Compound  Symmetry  System  Method  Remark  Result
Ge2NiPd  #26  biaxial ε_∥ = -3%, (001) plane  PET-MAD-S 1.6 (machine-learned potential)  -  elastic strain energy 12.43 meV/atom; mean in-plane stress (negative in compression) -4.642 GPa
rock salt SeSn  #225  biaxial ε_∥ = +1%, (001) plane  PBE  -  elastic strain energy 2.197 meV/atom; mean in-plane stress (negative in compression) 1.242 GPa
C3Si2Ta  #156  biaxial ε_∥ = +0.5%, (0001) plane  PET-OMat-S (machine-learned potential)  -  elastic strain energy 0.827 meV/atom; mean in-plane stress (negative in compression) 2.187 GPa
Cu4Na2S3  #12  biaxial ε_∥ = +2.4%, (010) plane  r2SCAN  -  elastic strain energy 5.894 meV/atom; mean in-plane stress (negative in compression) 2.253 GPa
Ga4S2SeTe  #156  biaxial ε_∥ = -3.6%, (0001) plane  PET-OMAD-S+D3(BJ) (machine-learned potential)  -  elastic strain energy 22.97 meV/atom; mean in-plane stress (negative in compression) -4.666 GPa
Al4MgO8Zn  #216  biaxial ε_∥ = -0.75%, (111) plane  PBEsol  -  elastic strain energy 1.605 meV/atom; mean in-plane stress (negative in compression) -3.317 GPa
ordered Sn1.5Ge2.5C  #44  biaxial ε_∥ = +3%, (001) plane  PBE  -  elastic strain energy 12.81 meV/atom; mean in-plane stress (negative in compression) 3.045 GPa
AlAs3Ga2  #44  biaxial ε_∥ = -1.6%, (001) plane  GFN1-xTB (tight binding)  -  elastic strain energy 3.235 meV/atom; mean in-plane stress (negative in compression) -1.434 GPa
GeSb2Te4  #166  under uniaxial strain of +2% in the [1-100] direction, other dimensions fixed  SevenNet-l3i5 (machine-learned potential)  -  elastic strain energy 1.326 meV/atom; uniaxial normal stress (compression negative) 0.719 GPa
wurtzite MgO  -  biaxial ε_∥ = -3%, (11-20) plane  vdW-DF  -  elastic strain energy 9.958 meV/atom; mean in-plane stress (negative in compression) -3.995 GPa
Rh3W  #194  biaxial ε_∥ = -2%, (0001) plane  PBE  doubtful  elastic strain energy 21.23 meV/atom
InGa2As3  P3m1  +0.8% biaxial strain in the (10-10) plane  PET-MAD-S 1.6+D3(BJ) (machine-learned potential)  -  elastic strain energy 1.260 meV/atom; mean in-plane stress (negative in compression) 0.999 GPa
SSe2TeZn4  #6  biaxial ε_∥ = -1.5%, (010) plane  Stillinger-Weber (force field)  -  elastic strain energy 4.364 meV/atom; mean in-plane stress (negative in compression) -2.008 GPa
BaO9Sn3Sr2  #123  +3% biaxial strain parallel to (001), zero out-of-plane strain  rigid-ion Morse (force field)  -  elastic strain energy 25.62 meV/atom; mean in-plane stress (negative in compression) 9.215 GPa
SiGe3  P-4m2  +3.6% biaxial strain in the (001) plane  SevenNet-l3i5 (machine-learned potential)  -  elastic strain energy 19.76 meV/atom; mean in-plane stress (negative in compression) 3.701 GPa
FeNi  #166  +1.5% biaxial strain parallel to (0001), zero out-of-plane strain  EAM (force field)  -  elastic strain energy 6.499 meV/atom; mean in-plane stress (negative in compression) 6.080 GPa
PtS2  -  2D slab, +1.2% in-plane biaxial strain  GFN1-xTB (tight binding)  -  elastic strain energy 2.566 meV/atom; average in-plane stress σ_2D (+ tensile, − compressive) 0.906 N/m
Os4GeSi3  R3  +1.5% biaxial strain in the (11-20) plane  PBEsol  -  elastic strain energy 7.722 meV/atom; mean in-plane stress (negative in compression) 6.025 GPa
ordered Hf0.5Zr0.5O2  #50  biaxial ε_∥ = +1%, (100) plane  PBE  -  elastic strain energy 2.394 meV/atom; mean in-plane stress (negative in compression) 3.517 GPa
thorianite (O2Th)  -  shear strain of +5.4% between the [001] and [110] directions  r2SCAN  -  elastic strain energy 10.12 meV/atom; shear component of the stress tensor 4.092 GPa
CaCdO8S2  #38  under uniaxial strain of +2.4% in the [100] direction, other dimensions fixed  SevenNet-0 (machine-learned potential)  -  elastic strain energy 2.875 meV/atom; uniaxial normal stress (compression negative) 2.776 GPa
O6Pb2SnZr  #99  biaxial ε_∥ = -2.25%, (100) plane  PET-OMat-S (machine-learned potential)  -  elastic strain energy 12.33 meV/atom; mean in-plane stress (negative in compression) -6.383 GPa
CuPt-ordered GaAlAs2  R3m  -3% uniaxial strain along [0001]  GFN1-xTB (tight binding)  -  elastic strain energy 6.106 meV/atom; uniaxial normal stress (compression negative) -2.846 GPa
Ni4Si3SnV4  #215  under uniaxial strain of -2.4% in the [111] direction, other dimensions fixed  MACE-MPA-0 (machine-learned potential)  -  elastic strain energy 6.465 meV/atom; uniaxial normal stress (compression negative) -6.099 GPa